RPBE on r²SCAN geometries predicts that substitutional Bi in Os (P6₃/mmc) (remark: not checked against measurements) has a dissolution energy of Bi, referenced to bulk Bi of 4.29 eV.
optB86b-vdW on r²SCAN geometries gives V on Mo's site in MoSi2 (I4/mmm) (rich limits set by the pure elements or spontaneous vacancies, ignoring other compounds) (remark: not checked against measurements; may not be converged with the cell's size) a V impurity formation energy in the Mo-rich limit, referenced to bulk V of 0.13 eV and a V impurity formation energy in the Si-rich limit, referenced to bulk V of -1.25 eV.
r2SCAN predicts that Sn incorporated on the C sublattice in C1 Ta1 (Fm3̄m) (rich limits set by the pure elements or spontaneous vacancies, ignoring other compounds) (remark: not checked against measurements) has a Sn impurity formation energy in the Ta-rich limit, referenced to bulk Sn of 8.17 eV and a Sn impurity formation energy in the C-rich limit, referenced to bulk Sn of 8.80 eV.
optB86b-vdW on r²SCAN geometries gives K incorporated on the Al sublattice in Al3 Nb1 (I4/mmm) (the lowest of the inequivalent sites) (remark: not checked against measurements) a solution energy of K relative to bulk K and bulk Al of 5.02 eV.
RPBE on r²SCAN geometries predicts that Ga incorporated on the Mo sublattice in C1 Mo1 (P6̄m2) (remark: not checked against measurements) has a solution energy of Ga relative to bulk Ga and bulk Mo of 4.11 eV.
optB86b-vdW on r²SCAN geometries predicts that Fe incorporated on the Co sublattice in Co1 Si2 (Fm3̄m) (rich limits set by the pure elements or spontaneous vacancies, ignoring other compounds) (remark: not checked against measurements) has a Fe impurity formation energy in the Co-rich limit, referenced to bulk Fe of 0.61 eV and a Fe impurity formation energy in the Si-rich limit, referenced to bulk Fe of -0.73 eV.
r²SCAN+rVV10 on rescaled r²SCAN geometries gives O trapped at a vacancy in Re (P63/mmc) (O next to 3 Re, including the vacancy's formation, O taken from O2 gas) (remark: not checked against measurements) an E_sol (no ZPE) of 1.14 eV and a dissolution energy with r2SCAN zero-point correction of 1.18 eV.
r2SCAN gives Zr incorporated on the W sublattice in C1 W2 (P3̄1m) (remark: not checked against measurements) a solution energy of Zr relative to bulk Zr and bulk W of -1.37 eV.
RPBE on r²SCAN geometries gives Pt on Os's site in OsAl (Pm-3m) (remark: not checked against measurements) a solution energy of Pt relative to bulk Pt and bulk Os of -1.55 eV.
DD-PBE0 on r²SCAN geometries gives Mg interstitial in a-Si₄O₅N₂ (charge +1, Fermi level at mid-gap, mean over cells' lowest sites) (remark: not checked against measurements; a learned potential made the glass) an incorporation energy relative to an isolated Mg atom of -1.48 eV.
rev-vdW-DF2 on r²SCAN+rVV10 geometries predicts that one Ar atom in Sc₂O₃ (amorphous) (at one cell's lowest site, centred 2.34 Å from the nearest atom of the undisturbed glass, closest contact Ar to Sc 2.56 Å) (remark: not checked against measurements; a learned potential made the glass) has an E(host + dissolved gas) − E(host) − E(free gas) of 1.64 eV.
RPBE on r²SCAN geometries gives Ga incorporated on the N sublattice in Mo1 N1 (Pnma) (remark: not checked against measurements; the perfect host can distort, which makes this less sure) a Ga impurity formation energy, referenced to bulk Ga and N₂ of 4.70 eV.
PBEsol on r²SCAN geometries predicts that Ta interstitial in a-W₆₄B₂₀N₁₆ (relaxed from the largest voids, mean over sites) (remark: not checked against measurements; a learned potential made the glass) has a dissolution energy relative to bulk Ta of 0.27 eV.
optB86b-vdW on r²SCAN geometries gives Hf incorporated on the Ti sublattice in Si2 Ti1 (Cmcm) (rich limits set by the pure elements or spontaneous vacancies, ignoring other compounds) (remark: not checked against measurements) a Hf impurity formation energy in the Ti-rich limit, referenced to bulk Hf of 0.20 eV and a Hf impurity formation energy in the Si-rich limit, referenced to bulk Hf of -1.50 eV.
RPBE on r²SCAN geometries predicts that interstitial In in Ni2Si (Pnma) (remark: not checked against measurements; it pushes an atom of Si off its site) has a dissolution energy of In, referenced to bulk In of 4.73 eV.
DD-PBE0 on r²SCAN geometries gives Ta interstitial in a-Si₂N₂O (charge +1, Fermi level at mid-gap, mean over cells' lowest sites) (remark: not checked against measurements; a learned potential made the glass; the guest binds to a flaw of the glass in some cells; the glass settled further in some cells) an incorporation energy relative to an isolated Ta atom of -5.80 eV.